* NaSrHg2Sn2 (space group P-6m2): linear response in PBEsol λ 0.89
* Mg2Zn2Mo5N9 (space group R3m): PBEsol, Reuss's bound at 300 K PBEsol Reuss bulk modulus K_R at 300 K 256.2 GPa
* CaLa2GeI4 (space group P-3m1): r2SCAN+rVV10 volumetric mass density 4.83 g/cc, ΔE vs. competing phases 1 meV per atom, energy of cohesion 4.19 eV per atom
* NaGa5Ti2O12 (space group Pbam): r²SCAN calculated minimum direct band gap 3.31 eV
* Ag2WO4 (space group P1): r²SCAN formation enthalpy -1.4 eV per atom [measured: Ag2WO4 (phase not stated): formation enthalpy = -965.71 kJ/mol]
* SrZnSbAs (space group P4/nmm): r²SCAN volumetric mass density 5.74 g/cc, ΔE vs. competing phases 37 meV per atom, energy of cohesion 2.95 eV per atom, Fermi-level density of states 0.10 per eV per atom
* Rb2SrHfO4 (space group Pc): r²SCAN ε_inf 2.71, wavenumber of the lowest optical phonon at the Γ point 50 cm⁻¹, highest zone-centre vibrational frequency including the LO shift 733 cm⁻¹
* Y3Sc2In3 (space group P63/mcm): r²SCAN calculated energy gap 0.0 eV